Calculated properties

According to LDA, CdMn3Se2Te2 (R3m) (remark: not the ground state) has a net magnetization of 1.85 μB per atom.